Computed values

Calculations on LaCm3(PO4)4 in Cm with r2SCAN shifted to the HSE06 gap yield an index of refraction at 589 nm for light polarized 41° from the c-axis of 1.73, a refractive index for 589 nm light polarised parallel to the b-axis of 1.74 and an index of refraction at 49° to the a-axis for a wavelength of 589 nm of 1.80.
With r2SCAN meta-GGA, we obtain for LaGdS3 in Pnma a largest spin magnetic moment in an atom-centered sphere of 6.97 Bohr magnetons and an E(best non-AM order) − E(best AM order) of -1.3 meV per magnetic atom.